1. Mo(111) with adsorbed SiH3Br: r2SCAN+rVV10//rev-vdW-DF2 (remark: the same calculation in rev-vdW-DF2 missed its lab check on binding energies) Gibbs free energy change on adsorption (harmonic) at 200 °C and 10 Pa -1.20 eV, Gibbs free energy change on adsorption (harmonic) at 300 °C and 10 Pa -0.96 eV, Gibbs free energy change on adsorption (harmonic) at 400 °C and 10 Pa -0.72 eV
2. SiH3CH3 adsorbed on the ScSi (010) face terminated by scandium and silicon (c axis shortest, b axis longest): r2SCAN+rVV10//rev-vdW-DF2 (remark: the same calculation in rev-vdW-DF2 missed its lab check on binding energies) Gibbs free energy change on adsorption (harmonic) at 200 °C and 10 Pa -0.05 eV, Gibbs free energy change on adsorption (harmonic) at 300 °C and 10 Pa 0.19 eV, Gibbs free energy change on adsorption (harmonic) at 400 °C and 10 Pa 0.42 eV
3. W(110) with adsorbed WOCl2: r2SCAN+rVV10//rev-vdW-DF2 (remark: the same calculation in rev-vdW-DF2 missed its lab check on binding energies; may be bound too weakly, as this method favours another spin; some starts fell apart, so it may be short-lived) Gibbs free energy change on adsorption (harmonic) at 200 °C and 10 Pa -4.03 eV, Gibbs free energy change on adsorption (harmonic) at 300 °C and 10 Pa -3.74 eV, Gibbs free energy change on adsorption (harmonic) at 400 °C and 10 Pa -3.44 eV
4. Ru(10-11) with adsorbed HCHO: RPBE//rev-vdW-DF2 (remark: the same calculation in rev-vdW-DF2 missed its lab check on binding energies) Gibbs free energy change on adsorption (harmonic) at 200 °C and 10 Pa 0.23 eV, Gibbs free energy change on adsorption (harmonic) at 300 °C and 10 Pa 0.50 eV, Gibbs free energy change on adsorption (harmonic) at 400 °C and 10 Pa 0.76 eV
5. HCN adsorbed on Si-terminated hexagonal MoSi2(10-11): r2SCAN+rVV10//rev-vdW-DF2 (remark: the same calculation in rev-vdW-DF2 missed its lab check on binding energies) Gibbs free energy change on adsorption (harmonic) at 200 °C and 10 Pa -0.95 eV, Gibbs free energy change on adsorption (harmonic) at 300 °C and 10 Pa -0.68 eV, Gibbs free energy change on adsorption (harmonic) at 400 °C and 10 Pa -0.41 eV
6. CH2CHCCH on Al-terminated θ-CuAl2(001): RPBE//rev-vdW-DF2 (remark: the same calculation in rev-vdW-DF2 missed its lab check on binding energies) Gibbs free energy change on adsorption (harmonic) at 200 °C and 10 Pa -0.37 eV, Gibbs free energy change on adsorption (harmonic) at 300 °C and 10 Pa -0.07 eV, Gibbs free energy change on adsorption (harmonic) at 400 °C and 10 Pa 0.23 eV
7. SiI3CH3 adspecies on the Si termination of Mo3Si(110): optB88-vdW//rev-vdW-DF2 (remark: the same calculation in rev-vdW-DF2 missed its lab check on binding energies) Gibbs free energy change on adsorption (harmonic) at 200 °C and 10 Pa -0.81 eV, Gibbs free energy change on adsorption (harmonic) at 300 °C and 10 Pa -0.54 eV, Gibbs free energy change on adsorption (harmonic) at 400 °C and 10 Pa -0.27 eV
8. AlI adsorbed on the Al/Rh termination of RhAl(110): RPBE//rev-vdW-DF2 (remark: the same calculation in rev-vdW-DF2 missed its lab check on binding energies) Gibbs free energy change on adsorption (harmonic) at 200 °C and 10 Pa -1.44 eV, Gibbs free energy change on adsorption (harmonic) at 300 °C and 10 Pa -1.20 eV, Gibbs free energy change on adsorption (harmonic) at 400 °C and 10 Pa -0.95 eV
9. Ni(111) with adsorbed CH3NH2: RPBE//rev-vdW-DF2 (remark: the same calculation in rev-vdW-DF2 missed its lab check on binding energies) Gibbs free energy change on adsorption (harmonic) at 200 °C and 10 Pa 0.79 eV, Gibbs free energy change on adsorption (harmonic) at 300 °C and 10 Pa 1.04 eV, Gibbs free energy change on adsorption (harmonic) at 400 °C and 10 Pa 1.28 eV
10. C2H2 adsorbed on Ir(211): optB88-vdW//rev-vdW-DF2 (remark: the same calculation in rev-vdW-DF2 missed its lab check on binding energies) Gibbs free energy change on adsorption (harmonic) at 200 °C and 10 Pa -1.92 eV, Gibbs free energy change on adsorption (harmonic) at 300 °C and 10 Pa -1.65 eV, Gibbs free energy change on adsorption (harmonic) at 400 °C and 10 Pa -1.39 eV
11. Ir(acac)3 adsorbed on Al/Ir-terminated IrAl(110), acac: acetylacetonate: rev-vdW-DF2 (remark: this method missed its lab check on binding energies) Gibbs free energy change on adsorption (harmonic) at 200 °C and 10 Pa 0.45 eV, Gibbs free energy change on adsorption (harmonic) at 300 °C and 10 Pa 0.81 eV, Gibbs free energy change on adsorption (harmonic) at 400 °C and 10 Pa 1.17 eV
12. SiH3CH2CHCH2 adsorbed on Si-terminated MnP-type RhSi(011) (axes b < a < c): optB88-vdW//rev-vdW-DF2 (remark: the same calculation in rev-vdW-DF2 missed its lab check on binding energies) Gibbs free energy change on adsorption (harmonic) at 200 °C and 10 Pa 0.30 eV, Gibbs free energy change on adsorption (harmonic) at 300 °C and 10 Pa 0.59 eV, Gibbs free energy change on adsorption (harmonic) at 400 °C and 10 Pa 0.88 eV